According to rev-vdW-DF2, tetragonal NiPb₂N₂ [I4/mmm] (4 GPa) has a relative change in volume ΔV/V_0 of -6.561 %.

At the DFT (PBEsol) level, hexagonal Cd₄CuAs₃ [P6̄m2] (1.5 GPa) shows a relative change in volume ΔV/V_0 of -2.902 %.

At the DFT (PBE) level, tetragonal Ti₂HfSr₃O₉ [P4/mmm] (8 GPa) shows a relative change in volume ΔV/V_0 of -4.333 %.

At the DFT (PBE) level, tetragonal SnRuSr₂O₆ [P4/mmm] (4 GPa) (remark: not the ground state) shows a relative change in volume ΔV/V_0 of -2.485 %.

At the DFT (PBE) level, rhombohedral CrIrK₆F₁₂ [R3̄m] (4 GPa) shows a relative change in volume ΔV/V_0 of -8.166 %.

According to DFT (PBEsol), hexagonal Ni₁₃Y₃B₂ [P6/mmm] (4.5 GPa) has a relative change in volume ΔV/V_0 of -2.444 %.

According to DFT (PBEsol), tetragonal TiNbSr₂O₆ [P4/mmm] (6 GPa) has a relative change in volume ΔV/V_0 of -2.990 %.

At the DFT (PBEsol) level, rhombohedral ordered Sn₂.₅Ge₀.₅C₂ [R3m] (2.5 GPa) shows a relative change in volume ΔV/V_0 of -3.447 %.